Computed values

When Al2Ni9Si [P4/mmm] is calculated with TM, the electronic DOS in a window of about ±0.4 eV centered on the Fermi energy is 0.915 states/eV per atom.
We ran RS-DDH on Na3CrO8 [I-42m] and found that its largest local spin magnetic moment μ_spin is 1.437 Bohr magnetons.
When MgCd3O4 [Cmmm] (Imma order) is calculated with r2SCAN, the relative energy E_rel (reference: Cmmm ordering) is 0.000 meV/atom.
When wurtzite GaP [P6_3mc] is calculated with r2SCAN (remark: doubtful), the CBM effective mass is 0.19 mₑ. Experiment gives GaP (F-43m) an electron mass of 0.25 m_e (n-type, cyclotron mass, B along [100], pulsed-field cyclotron resonance).
We ran rMS-RPBEl on GaAl5SbAs5 [Pmm2] (+4.5% shear strain between [100] and [010]) and found that its theoretical minimum direct band gap is 1.148 eV.
When Mg7Pt3 [Im-3m] is calculated with PBEsol, the theoretical VBM–CBM gap is 0.00 eV.
We ran PBEsol on Rh4VHf3 [I4/mmm] (using the Nb3VRh4 cell parameters) and found that its mean nearest-neighbor separation is 2.739 Å and its average of the 12 shortest interatomic distances from the Hf site is 2.758 Å.
We ran PBE0-1/3 on FeCu4Si2S7 [C2] (remark: not the ground state) and found that its largest local spin magnetic moment μ_spin is 3.588 Bohr magnetons.
We ran PBEsol on a sheet of Cd2SeTe and found that its electronic DOS in a window of about ±0.2 eV centered on the Fermi energy is 0.239 states/eV per atom.
When AlInNb4C2 [P-6m2] is calculated with PET-OMat-S (machine-learned potential), the lowest optical phonon frequency at Γ (imaginary shown as negative) is 75.73 cm-1.
When Zn4Ni2ScY5 [C2/m] (+3% (001) biaxial strain) is calculated with PBEsol, the theoretical VBM–CBM gap is 0.00 eV.
When PtPd2Ni4 [R3m] (spins alternating (11-20) planes) is calculated with PBEsol, the cell volume per atom is 12.5 Å³/atom.
When Nb3TaN4 [Cm] is calculated with WC, the CBM effective mass is 0.47 mₑ.
When ReRb3H6 [Fm-3m] is calculated with r2SCAN, the enthalpy of formation is -0.11 eV/atom.
When Mg3AuRh4 [I4_1/amd] is calculated with r2SCAN, the cell volume per atom is 14.9 Å³/atom.
We ran SevenNet-l3i5 (machine-learned potential) on Al7As3Bi4 [R3m] and found that its cell volume per atom is 28.8 Å³/atom.
When Cu2GeSe3 [Fdd2] (at 2 GPa) is calculated with optB88-vdW, the electronic DOS in a window of about ±0.4 eV centered on the Fermi energy is 0.154 states/eV per atom.
We ran PBEsol on Lu2CS [R-3m] (using the Y2CS cell parameters) and found that its electronic DOS in a window of about ±0.2 eV centered on the Fermi energy is 0.054 states/eV per atom.
We ran revM11 on CO2 [C2/c] (at 1.5 GPa) and found that its theoretical minimum direct band gap is 13.82 eV.
When ICl3 [P-1] is calculated with PET-MAD-S 1.6 (machine-learned potential) (remark: doubtful: it includes the strain energy of another functional's geometry), the enthalpy of formation is -0.33 eV/atom. Experiment gives it a formation enthalpy of -21.34 kcal/mol, or -0.23135 eV/atom (298 K).
We ran BEEF-vdW on Ni4Zr3 [I4/mmm] and found that its electronic DOS in a window of about ±0.2 eV centered on the Fermi energy is 0.873 states/eV per atom.
When Cr3Pt13 [Amm2] is calculated with HSE06 (remark: not the ground state), the theoretical VBM–CBM gap is 0.00 eV.
When WFeRu6 [P4/mmm] is calculated with PBEsol (remark: not the ground state), the longitudinal wave speed cL in a polycrystal is 6.330 km s⁻¹, the aggregate shear-wave velocity VS is 3.487 km s⁻¹ and the θD^el is 487.4 K.
We ran PBEsol on SnAl2BaO6 [P4/mmm] and found that its cell volume per atom is 10.7 Å³/atom.
When SrSiF [R-3m] is calculated with HSE06, the bulk modulus B is 64 GPa.
When InTlCl6 [C2] (-3.6% (001) biaxial strain, out-of-plane dimension fixed) is calculated with rev-vdW-DF2, the theoretical VBM–CBM gap is 2.25 eV.
When SnTi2 [P6_3/mmc] (-1.2% (10-10) biaxial strain) is calculated with r2SCAN, the theoretical VBM–CBM gap is 0.00 eV.
We ran PBEsol on Y2Ge2Te7 [C2/m] and found that its enthalpy of formation is -0.44 eV/atom.
When Mn2CSb [P6_3/mmc] is calculated with OFR2, the theoretical VBM–CBM gap is 0.00 eV.
We ran PBEsol on SnAg2SbSe4 [P2/m] (-3.6% (001) biaxial strain) and found that its cell volume per atom is 21.8 Å³/atom.
When BiHfBa2O6 [P-1] is calculated with r2SCAN, the distance from O to its farthest first-shell neighbor is 2.233 Å.
When TiMnFePt [Pmmm] is calculated with PBEsol, the bulk modulus B is 178 GPa.